Simulation summary

interstitial-type O defect near the boundary of non-crystalline La<sub>2</sub>O<sub>3</sub> on non-crystalline SiO<sub>2</sub>, host: amorphous La<sub>2</sub>O<sub>3</sub>, depth from interface 1: 4.4 Å, coordination at charge +2: 2 La + 1 Si, at charge -2: 2 La + 1 Si; TASK (remark: one site in one model; a metastable level in HSE06; includes a wider rearrangement of the stack; the defect moves or rebonds away from this site; not converged with the cell's size; its depth differs with its charge; the same calculation in HSE06 missed its lab check); transition level above valence band of amorphous La2O3 (+2/+1): 1.27 eV